Computed values

compound & space group & theory & heat of formation [eV atom⁻¹] \\
\hline
CdPtW3Se12 & P312 & HSE06+D3 & 0.0 \\